First-principles data

With r²SCAN, we obtain for an O atom (neighbours Zn at 1.97 Å (which has 4 O), Zn at 1.98 Å (3 O), Zn at 2.07 Å (4 O), In at 2.31 Å (5 O); 2.62 Å from the defect) at an O vacancy holding one H (charge +1; as H on metal; the missing O was bonded to 2 In and 2 Zn; nearest metals Zn at 1.9 Å, Zn at 2.2 Å, In at 2.4 Å, In at 2.4 Å and Zn at 3.1 Å) in amorphous In-Zn oxide (In:Zn = 1:3) (remark: not checked against measurements; a learned potential made the glass; without the cell's charged background, about 0.2 eV higher per unit of positive charge; with the core hole its sign may differ) an initial-state chemical shift of the O 1s binding energy from its mean in the defect-free film of 0.58 eV and an initial-state O 1s core-level binding energy shift relative to the same atom in the defect-free structure of 0.39 eV.

Calculations on an O atom (bonded to 2 Ga and 1 Zn; 2.80 Å from the defect) at an O vacancy holding two H (charge 0; as two H on metals; the missing O was bonded to 1 Ga and 2 Zn; nearest metals Ga at 1.8 Å, Zn at 2.0 Å, Zn at 2.1 Å, Zn at 2.8 Å and Zn at 3.7 Å) in non-crystalline Ga-Zn oxide of metal composition Ga:Zn = 1:1 with r²SCAN (remark: not checked against measurements; a learned potential made the glass; with the core hole its sign may differ) yield an initial-state chemical shift of the O 1s binding energy from its mean in the defect-free film of -0.12 eV and an initial-state O 1s core-level binding energy shift relative to the same atom in the defect-free structure of -0.07 eV.

With r²SCAN, we obtain for an O atom (bonded to 3 In; 3.57 Å from the defect) at an O vacancy holding two H (charge +2; as one H on metal and a hydroxyl; the missing O was bonded to 3 In and 1 Zn; nearest metals In at 2.1 Å, In at 2.1 Å, In at 2.6 Å, Zn at 2.9 Å and In at 3.2 Å) in non-crystalline In-Zn oxide of metal composition In:Zn = 2:1 (remark: not checked against measurements; a learned potential made the glass; without the cell's charged background, about 0.2 eV higher per unit of positive charge; with the core hole its sign may differ) an initial-state chemical shift of the O 1s binding energy from its mean in the defect-free film of -0.03 eV and an initial-state O 1s core-level binding energy shift relative to the same atom in the defect-free structure of 0.03 eV.

With r²SCAN, we obtain for an O atom (bonded to 1 Ga and 2 Zn; 3.43 Å from the defect) at an O vacancy with one H 2.1 Å away (charge +1; as H on metal; the missing O was bonded to 3 Ga; the metals nearest to the vacant site are Ga at 1.9 Å, Ga at 2.2 Å, Ga at 2.4 Å, Zn at 2.6 Å and Zn at 2.7 Å) in non-crystalline Ga-Zn oxide of metal composition Ga:Zn = 1:2 (remark: not checked against measurements; a learned potential made the glass; without the cell's charged background, about 0.2 eV higher per unit of positive charge; with the core hole its sign may differ) an initial-state chemical shift of the O 1s binding energy from its mean in the defect-free film of -0.16 eV and an initial-state O 1s core-level binding energy shift relative to the same atom in the defect-free structure of -0.04 eV.

Calculations on an O atom (bonded to 2 Ga and 1 Zn; to 3 Ga without the defect; 3.90 Å from the defect) at an O vacancy with one H 2.4 Å away (charge -1; as H on metal; the missing O was bonded to 3 Ga; the metals nearest to the vacant site are Ga at 1.4 Å, Zn at 2.0 Å, Ga at 2.3 Å, Zn at 3.0 Å and Ga at 3.2 Å) in amorphous In-Ga-Zn oxide (In:Ga:Zn = 1:2:1) with r²SCAN (remark: not checked against measurements; a learned potential made the glass; metals trap two of the electrons, and in HSE06 such forms are almost never as stable as charge +1; without the cell's charged background, about 0.2 eV higher per unit of positive charge; with the core hole its sign may differ) yield an initial-state chemical shift of the O 1s binding energy from its mean in the defect-free film of -0.44 eV and an initial-state O 1s core-level binding energy shift relative to the same atom in the defect-free structure of -0.25 eV.

Calculations on an O atom (neighbours Ga at 1.86 Å (which has 4 O), Ga at 1.92 Å (5 O), In at 2.03 Å (5 O); 2.39 Å from the defect) at interstitial H (charge -1; as H on metal; nearest metals Ga at 1.6 Å, Ga at 2.1 Å, In at 2.9 Å, Ga at 3.0 Å and Ga at 3.0 Å) in amorphous In-Ga oxide (In:Ga = 1:5) with r²SCAN (remark: not checked against measurements; a learned potential made the glass; usually not the lowest form at this charge; without the cell's charged background, about 0.2 eV higher per unit of positive charge; with the core hole its sign may differ) yield an initial-state chemical shift of the O 1s binding energy from its mean in the defect-free film of -0.34 eV and an initial-state O 1s core-level binding energy shift relative to the same atom in the defect-free structure of -0.35 eV.

Calculations on an O atom (bonded to 1 In, 2 Ga and 1 Zn; 3.09 Å from the defect) at interstitial H (charge -1; as H on metal; nearest metals Zn at 1.6 Å, Zn at 1.8 Å, In at 2.6 Å, Ga at 3.1 Å and Ga at 3.4 Å) in amorphous In-Ga-Zn oxide (In:Ga:Zn = 2:3:1) with r²SCAN (remark: not checked against measurements; a learned potential made the glass; usually not the lowest form at this charge; includes a lasting rearrangement of the glass; without the cell's charged background, about 0.2 eV higher per unit of positive charge; with the core hole its sign may differ) yield an initial-state chemical shift of the O 1s binding energy from its mean in the defect-free film of 0.74 eV and an initial-state O 1s core-level binding energy shift relative to the same atom in the defect-free structure of 0.07 eV.

With r²SCAN, we obtain for an O atom (bonded to 2 In and 1 Ga; 3.59 Å from the defect) at an O vacancy with one H 2.3 Å away (charge -1; as H on metal; the missing O was bonded to 3 In; the metals nearest to the vacant site are In at 1.3 Å, In at 2.0 Å, In at 2.5 Å, In at 3.7 Å and In at 3.8 Å) in amorphous In-Ga oxide (In:Ga = 3:1) (remark: not checked against measurements; a learned potential made the glass; the structure isn't a minimum in HSE06; it may ionize in a larger cell; metals trap two of the electrons, and in HSE06 such forms are almost never as stable as charge +1; without the cell's charged background, about 0.2 eV higher per unit of positive charge; with the core hole its sign may differ) an initial-state chemical shift of the O 1s binding energy from its mean in the defect-free film of -0.04 eV and an initial-state O 1s core-level binding energy shift relative to the same atom in the defect-free structure of -0.20 eV.

With r²SCAN, we obtain for an O atom (bonded to 1 In, 1 Ga and 2 Zn; 3.41 Å from the defect) at an O vacancy holding one H (charge -1; as H on metal; the missing O was bonded to 1 In and 2 Zn; nearest metals Zn at 1.8 Å, In at 1.9 Å, Zn at 1.9 Å, In at 3.1 Å and Ga at 3.5 Å) in amorphous oxide with a metal composition of In:Ga:Zn = 3:1:2 (remark: not checked against measurements; a learned potential made the glass; it may ionize in a larger cell; metals trap two of the electrons, and in HSE06 such forms are almost never as stable as charge +1; without the cell's charged background, about 0.2 eV higher per unit of positive charge; with the core hole its sign may differ) an initial-state chemical shift of the O 1s binding energy from its mean in the defect-free film of 0.38 eV and an initial-state O 1s core-level binding energy shift relative to the same atom in the defect-free structure of -0.06 eV.

With r²SCAN, we obtain for an O atom (bonded to 1 In and 3 Ga; 2.91 Å from the defect) at interstitial H (charge -1; as a hydroxyl; nearest metals Ga at 2.3 Å, In at 2.6 Å, In at 2.7 Å, Ga at 2.7 Å and Ga at 2.7 Å) in non-crystalline In-Ga oxide of metal composition In:Ga = 1:1 (remark: not checked against measurements; a learned potential made the glass; metals trap two of the electrons, and in HSE06 such forms are almost never as stable as charge +1; includes a lasting rearrangement of the glass; without the cell's charged background, about 0.2 eV higher per unit of positive charge; with the core hole its sign may differ) an initial-state chemical shift of the O 1s binding energy from its mean in the defect-free film of -0.05 eV and an initial-state O 1s core-level binding energy shift relative to the same atom in the defect-free structure of -0.01 eV.

With r²SCAN, we obtain for an O atom (bonded to 2 Ga and 2 Zn; 3.05 Å from the defect) at an O vacancy (charge 0; the missing O was bonded to 2 Ga and 1 Zn; nearest metals Ga at 1.5 Å, Ga at 1.6 Å, Zn at 1.9 Å, Ga at 3.5 Å and Zn at 3.5 Å) in amorphous oxide with a metal composition of In:Ga:Zn = 1:3:2 (remark: not checked against measurements; a learned potential made the glass; with the core hole its sign may differ) an initial-state chemical shift of the O 1s binding energy from its mean in the defect-free film of 0.25 eV and an initial-state O 1s core-level binding energy shift relative to the same atom in the defect-free structure of -0.02 eV.

Calculations on an O atom (bonded to 1 In and 3 Zn; 2.66 Å from the defect) at interstitial H (charge +1; as a hydroxyl; nearest metals Ga at 2.5 Å, In at 2.7 Å, Zn at 2.7 Å, Zn at 2.7 Å and Zn at 2.9 Å) in amorphous oxide with a metal composition of In:Ga:Zn = 1:1:2 with r²SCAN (remark: not checked against measurements; a learned potential made the glass; without the cell's charged background, about 0.2 eV higher per unit of positive charge; with the core hole its sign may differ) yield an initial-state chemical shift of the O 1s binding energy from its mean in the defect-free film of 0.45 eV and an initial-state O 1s core-level binding energy shift relative to the same atom in the defect-free structure of 0.56 eV.

With r²SCAN, we obtain for an O atom (bonded to 4 Zn; 1.57 Å from the defect) at interstitial H (charge +1; as a hydroxyl; nearest metals Zn at 2.2 Å, Zn at 2.3 Å, Zn at 2.4 Å, Zn at 2.5 Å and Zn at 2.6 Å) in non-crystalline In-Zn oxide of metal composition In:Zn = 1:5 (remark: not checked against measurements; a learned potential made the glass; without the cell's charged background, about 0.2 eV higher per unit of positive charge; with the core hole its sign may differ) an initial-state chemical shift of the O 1s binding energy from its mean in the defect-free film of 0.17 eV and an initial-state O 1s core-level binding energy shift relative to the same atom in the defect-free structure of 0.34 eV.

Calculations on an O atom (bonded to 3 Ga; 2.72 Å from the defect) at interstitial H (charge -1; as H on metal; nearest metals Ga at 1.6 Å, Ga at 3.3 Å, Ga at 3.4 Å, Ga at 3.5 Å and Ga at 3.5 Å) in non-crystalline Ga-Zn oxide of metal composition Ga:Zn = 2:1 with r²SCAN (remark: not checked against measurements; a learned potential made the glass; usually not the lowest form at this charge; without the cell's charged background, about 0.2 eV higher per unit of positive charge; with the core hole its sign may differ) yield an initial-state chemical shift of the O 1s binding energy from its mean in the defect-free film of 0.31 eV and an initial-state O 1s core-level binding energy shift relative to the same atom in the defect-free structure of -0.61 eV.

Calculations on an O atom (bonded to 1 Ga and 2 Zn; 2.91 Å from the defect) at an O vacancy (charge +2; the missing O was bonded to 1 Ga and 2 Zn; nearest metals Ga at 1.8 Å, Zn at 2.1 Å, Zn at 2.5 Å, Zn at 3.2 Å and Zn at 3.6 Å) in non-crystalline Ga-Zn oxide of metal composition Ga:Zn = 1:5 with r²SCAN (remark: not checked against measurements; a learned potential made the glass; without the cell's charged background, about 0.2 eV higher per unit of positive charge; with the core hole its sign may differ) yield an initial-state chemical shift of the O 1s binding energy from its mean in the defect-free film of 0.09 eV and an initial-state O 1s core-level binding energy shift relative to the same atom in the defect-free structure of 0.23 eV.

With r²SCAN, we obtain for an O atom (bonded to 2 In and 2 Zn; 3.93 Å from the defect) at an O vacancy (charge +2; the missing O was bonded to 2 In and 1 Ga; nearest metals Ga at 2.1 Å, In at 2.3 Å, In at 3.2 Å, In at 3.2 Å and Zn at 4.0 Å) in reduced-density amorphous InGaZnO4 (ρ = 4.75 g cm⁻³) (remark: not checked against measurements; a learned potential made the glass; includes a lasting rearrangement of the glass; without the cell's charged background, about 0.2 eV higher per unit of positive charge; with the core hole its sign may differ) an initial-state chemical shift of the O 1s binding energy from its mean in the defect-free film of 0.31 eV and an initial-state O 1s core-level binding energy shift relative to the same atom in the defect-free structure of 0.22 eV.

With r²SCAN, we obtain for an O atom (bonded to 2 In and 2 Ga; 2.37 Å from the defect) at interstitial H (charge -1; as H on metal; nearest metals Zn at 1.7 Å, Ga at 1.8 Å, In at 2.6 Å, Ga at 3.0 Å and Zn at 3.0 Å) in amorphous oxide with a metal composition of In:Ga:Zn = 2:1:3 (remark: not checked against measurements; a learned potential made the glass; usually not the lowest form at this charge; without the cell's charged background, about 0.2 eV higher per unit of positive charge; with the core hole its sign may differ) an initial-state chemical shift of the O 1s binding energy from its mean in the defect-free film of 0.37 eV and an initial-state O 1s core-level binding energy shift relative to the same atom in the defect-free structure of -0.28 eV.

With r²SCAN, we obtain for an O atom (bonded to 2 In and 1 Ga; 3.12 Å from the defect) at interstitial H (charge -1; as H on metal; nearest metals Ga at 1.7 Å, In at 1.8 Å, Zn at 3.0 Å, In at 3.0 Å and Zn at 3.1 Å) in amorphous oxide with a metal composition of In:Ga:Zn = 2:1:2 (remark: not checked against measurements; a learned potential made the glass; usually not the lowest form at this charge; includes a lasting rearrangement of the glass; without the cell's charged background, about 0.2 eV higher per unit of positive charge; with the core hole its sign may differ) an initial-state chemical shift of the O 1s binding energy from its mean in the defect-free film of -0.13 eV and an initial-state O 1s core-level binding energy shift relative to the same atom in the defect-free structure of 0.27 eV.

With r²SCAN, we obtain for an O atom (bonded to 4 In; 3.75 Å from the defect) at interstitial H (charge +1; as a hydroxyl; nearest metals In at 2.5 Å, In at 2.6 Å, In at 2.7 Å, In at 2.8 Å and In at 2.9 Å) in amorphous In2O3 (remark: not checked against measurements; a learned potential made the glass; without the cell's charged background, about 0.2 eV higher per unit of positive charge; with the core hole its sign may differ) an initial-state chemical shift of the O 1s binding energy from its mean in the defect-free film of 0.06 eV and an initial-state O 1s core-level binding energy shift relative to the same atom in the defect-free structure of 0.15 eV.

Calculations on an O atom (bonded to 2 In and 2 Zn; 3.98 Å from the defect) at interstitial H (charge -1; as a hydroxyl; nearest metals In at 2.5 Å, In at 2.5 Å, Zn at 2.5 Å, In at 2.6 Å and In at 2.7 Å) in amorphous In-Ga-Zn oxide (In:Ga:Zn = 5:1:3) with r²SCAN (remark: not checked against measurements; a learned potential made the glass; it may ionize in a larger cell; metals trap two of the electrons, and in HSE06 such forms are almost never as stable as charge +1; includes a lasting rearrangement of the glass; without the cell's charged background, about 0.2 eV higher per unit of positive charge; with the core hole its sign may differ) yield an initial-state chemical shift of the O 1s binding energy from its mean in the defect-free film of -0.07 eV and an initial-state O 1s core-level binding energy shift relative to the same atom in the defect-free structure of 0.02 eV.

With r²SCAN, we obtain for an O atom (bonded to 3 Ga; 3.26 Å from the defect) at an O vacancy (charge 0; the missing O was bonded to 3 Ga; nearest metals Ga at 1.4 Å, Ga at 1.7 Å, Ga at 2.3 Å, Ga at 3.0 Å and Ga at 3.6 Å) in am-Ga2O3 (remark: not checked against measurements; a learned potential made the glass; with the core hole its sign may differ) an initial-state chemical shift of the O 1s binding energy from its mean in the defect-free film of 0.05 eV and an initial-state O 1s core-level binding energy shift relative to the same atom in the defect-free structure of -0.17 eV.

With r²SCAN, we obtain for an O atom (bonded to 3 In; 1.90 Å from the defect) at interstitial H (charge +1; as a hydroxyl; nearest metals Ga at 2.4 Å, In at 2.5 Å, In at 2.8 Å, In at 2.9 Å and In at 3.0 Å) in amorphous oxide with a metal composition of In:Ga:Zn = 3:2:1 (remark: not checked against measurements; a learned potential made the glass; without the cell's charged background, about 0.2 eV higher per unit of positive charge; with the core hole its sign may differ) an initial-state chemical shift of the O 1s binding energy from its mean in the defect-free film of -0.01 eV and an initial-state O 1s core-level binding energy shift relative to the same atom in the defect-free structure of 0.43 eV.

With r²SCAN, we obtain for an O atom (bonded to 3 In and 1 Ga; 2.27 Å from the defect) at an O vacancy holding one H (charge -1; as H on metal; the missing O was bonded to 3 In and 1 Ga; nearest metals Ga at 1.8 Å, In at 2.2 Å, In at 2.4 Å, In at 2.7 Å and Ga at 2.8 Å) in non-crystalline In-Ga oxide of metal composition In:Ga = 1:2 (remark: not checked against measurements; a learned potential made the glass; metals trap two of the electrons, and in HSE06 such forms are almost never as stable as charge +1; includes a lasting rearrangement of the glass; without the cell's charged background, about 0.2 eV higher per unit of positive charge; with the core hole its sign may differ) an initial-state chemical shift of the O 1s binding energy from its mean in the defect-free film of 0.29 eV and an initial-state O 1s core-level binding energy shift relative to the same atom in the defect-free structure of 0.17 eV.

Calculations on an O atom (bonded to 1 In, 1 Ga and 1 Zn; 3.73 Å from the defect) at an O vacancy (charge +2; the missing O was bonded to 1 In, 2 Ga and 1 Zn; nearest metals Ga at 2.1 Å, Ga at 2.3 Å, In at 2.7 Å, Ga at 3.0 Å and Zn at 3.0 Å) in amorphous oxide with a metal composition of In:Ga:Zn = 2:1:1 with r²SCAN (remark: not checked against measurements; a learned potential made the glass; includes a lasting rearrangement of the glass; without the cell's charged background, about 0.2 eV higher per unit of positive charge; with the core hole its sign may differ) yield an initial-state chemical shift of the O 1s binding energy from its mean in the defect-free film of -0.26 eV and an initial-state O 1s core-level binding energy shift relative to the same atom in the defect-free structure of -0.10 eV.